{"compound": "KH7C3O3", "space_group": "C2/m, No. 12", "method": "r²SCAN and r²SCAN+rVV10", "largest ω_LO among the polar modes [cm^-1]": 2956}